## glassy In$_{28.4}$Ga$_{11.6}$O$_{60}$
r2SCAN+rVV10 results
remark: a learned potential made the glass
ρ: 6.399 g/cc
Young's modulus E: 111 GPa
average cation coordination number: 5.28
average bond length: 2.093 Å
energy of formation: -1.85 eV atom⁻¹

## glassy B–Mg–Si–P–O (15.6 at.% B, 9.1 at.% Mg, 8 at.% Si, 5.3 at.% P and 61.9 at.% O)
r2SCAN+rVV10 results
remark: a learned potential made the glass
ρ: 2.388 g/cc
Young's modulus E: 61.6 GPa
average cation coordination number: 3.82
average bond length: 1.642 Å
energy of formation: -2.70 eV atom⁻¹

## glassy GeAsTeSe (atomic ratio Ge:As:Te:Se = 44:8:17:31)
r2SCAN+rVV10 results
remark: a learned potential made the glass
ρ: 5.014 g/cc
Young's modulus E: 29.7 GPa
average coordination number Z: 2.97
average bond length: 2.531 Å
energy of formation: -0.0441 eV atom⁻¹

## glassy In–Si–Sn–O (32.6 at.% In, 3.9 at.% Si, 2.3 at.% Sn and 61.2 at.% O)
r2SCAN+rVV10 results
remark: a learned potential made the glass
ρ: 6.431 g/cc
Young's modulus E: 110 GPa
average cation coordination number: 5.47
average bond length: 2.116 Å
energy of formation: -1.91 eV atom⁻¹

## glassy Si–B–Ca–O–N (36.3 at.% Si, 2.5 at.% B, 2.5 at.% Ca, 18.8 at.% O and 40 at.% N)
r2SCAN+rVV10 results
remark: a learned potential made the glass
ρ: 2.828 g/cc
Young's modulus E: 181 GPa
average cation coordination number: 4.10
average bond length: 1.777 Å
energy of formation: -1.61 eV atom⁻¹

## glassy GeSiTe (atomic ratio Ge:Si:Te = 16:44:40)
r2SCAN+rVV10 results
remark: a learned potential made the glass
ρ: 4.346 g/cc
Young's modulus E: 40.3 GPa
average coordination number Z: 3.20
average bond length: 2.495 Å
energy of formation: 0.0973 eV atom⁻¹

## glassy Mg–Si–Sc–O (22.4 at.% Mg, 15.3 at.% Si, 3.7 at.% Sc and 58.6 at.% O)
a learned potential results
ρ: 2.841 g/cc
total atom concentration: 82.29 atoms/nm³
average cation coordination number: 4.637

## amorphous Ta45La37Hf18 oxide
r2SCAN+rVV10 results
remark: a learned potential made the glass
ρ: 7.637 g/cc
Young's modulus E: 92.6 GPa
average cation coordination number: 6.58
average bond length: 2.236 Å
energy of formation: -3.47 eV atom⁻¹

## glassy Al–Si–Ti–O–N (22.6 at.% Al, 15.3 at.% Si, 2.4 at.% Ti, 40.6 at.% O and 19.1 at.% N)
a learned potential results
ρ: 2.891 g/cc
total atom concentration: 84.06 atoms/nm³
average cation coordination number: 4.235

## glassy La–Ti–Al–O (17.6 at.% La, 12.4 at.% Ti, 7.5 at.% Al and 62.5 at.% O)
r2SCAN+rVV10 results
remark: a learned potential made the glass
ρ: 5.085 g/cc
Young's modulus E: 98.0 GPa
average cation coordination number: 6.07
average bond length: 2.231 Å
energy of formation: -3.55 eV atom⁻¹

## glassy AsSbTeSe (atomic ratio As:Sb:Te:Se = 17:27:50:6)
r2SCAN+rVV10 results
remark: a learned potential made the glass
ρ: 5.664 g/cc
Young's modulus E: 20.2 GPa
average coordination number Z: 2.65
average bond length: 2.788 Å
energy of formation: 0.0214 eV atom⁻¹

## amorphous Si71Al17Sr12 oxide
r2SCAN+rVV10 results
remark: a learned potential made the glass
ρ: 2.579 g/cc
Young's modulus E: 65.3 GPa
average cation coordination number: 4.32
average bond length: 1.828 Å
energy of formation: -3.06 eV atom⁻¹